First-principles data

crystal & symmetry & system & method & net magnetic moment μ [Bohr magnetons per atom] \\
\hline
BaLaFeTaO$_{6}$ & I-4, No. 82 & under uniaxial strain of -2.4% in the [100] direction & HSE06 & 0.4 \\
cubic perovskite KUO$_{3}$ & - & - & r2SCAN & 0.2 \\
Pd$_{2}$Pt$_{2}$Ni$_{3}$ & Cmmm, No. 65 & - & r2SCAN & 0.5 \\
CdMnS2 & Cm & +1% biaxial strain in the (100) plane & PBEsol & 0.0 \\